Computed values

[r2SCAN+rVV10] SiO2(101) (α-cristobalite, 4.9 single silanols/nm²), gain peak (mostly the O-H stretch of hydrogen-bonded OH bonded to Si; the higher in wavenumber of 2 such) in the infrared difference spectrum (after less before, reacting groups only, field normal to the surface, 20 cm-1 line width) of the step Ge-O-H* + Hf(NMe2)4 → Ge-O-Hf(NMe2)3* + HNMe2 (earlier: GeCl4 binds at O-H and loses Cl as HCl, then H2O replaces the grafted group's Cl with OH, releasing HCl (three times)), 1.6 nm² surface cell (remark: such values missed their lab check in r2SCAN+rVV10; the product may have lower forms): harmonic wavenumber = 3496 cm-1